Calculated properties

| Formula | Symmetry | System | Functional | Nearest-neighbor Sr-N distance (charge state +2) [Å] | Displacement of Sr from the lattice site in charge state +2 [Å] | Nearest-neighbor Sr-N distance (charge state +1) [Å] | Displacement of Sr from the lattice site in charge state +1 [Å] | Nearest-neighbor Sr-N distance (charge state 0) [Å] | Displacement of Sr from the lattice site in charge state 0 [Å] |
|---|---|---|---|---|---|---|---|---|---|
| GaAl7N8 | Cm | Sr on Al's site, an ordered alloy, on the 2a site with 4 N neighbours at a mean 1.90 Å | DD-RSH-CAM | 2.27 | 0.13 | 2.27 | 0.15 | 2.29 | 0.15 |